First-principles data

a-InGaZnO (In:Ga:Zn = 4:2:3), O atom (bonded to 1 In and 3 Zn at 2.00 to 2.08 Å), pristine, quenched model 5 / LAK on r2SCAN geometries (remark: such values missed their lab check; a learned potential made the glass) / quadrupole coupling C_Q of ¹⁷O: -1.88 MHz
reduced-density amorphous InGaZnO4 (ρ = 4.75 g cm⁻³), O atom (bonded to 1 In and 2 Zn; 2.65 Å from the defect) at an O vacancy holding two H (charge +2; as one H on metal and a hydroxyl; the missing O was bonded to 2 In and 1 Zn; nearest metals In at 2.0 Å, Zn at 2.5 Å, Zn at 2.8 Å, Zn at 3.7 Å and Ga at 4.0 Å) / HSE06 on r2SCAN geometries (remark: such values missed their lab check; a learned potential made the glass; includes a lasting rearrangement of the glass) / quadrupole coupling C_Q of ¹⁷O: 5.35 MHz
amorphous InGaO_x (In/Ga = 1/1), O atom (bonded to 3 In; 3.57 Å from the defect) at an O vacancy holding one H (charge -1; as H on metal; the missing O was bonded to 3 In; nearest metals In at 1.7 Å, In at 1.9 Å, In at 2.4 Å, Ga at 3.4 Å and In at 3.4 Å) / HSE06 on r2SCAN geometries (remark: such values missed their lab check; a learned potential made the glass; metals trap two of the electrons, and in HSE06 such forms are almost never as stable as charge +1) / quadrupole coupling C_Q of ¹⁷O: 4.77 MHz
a-InGaZnO (In:Ga:Zn = 2:1:1), O atom (bonded to 1 In and 3 Zn at 1.91 to 2.19 Å), pristine, quenched model 7 / r2SCAN meta-GGA (remark: such values missed their lab check; a learned potential made the glass) / quadrupole coupling C_Q of ¹⁷O: 3.30 MHz / field-gradient asymmetry η: 0.82